Simulation summary

We ran r2SCAN on VFe6Ge [R-3m] and found that its calculated density is 7.89 g cm⁻³, its formation energy ΔEcp relative to the most competing phases is 29 meV/atom, its crystal binding energy relative to isolated atoms is 4.65 eV atom⁻¹ and its DOS at EF is 0.56 per eV per atom.
We ran HSE06 on Cu2MgO4 [I41/a] and found that its magnetization M is 0.00 Bohr magnetons per atom.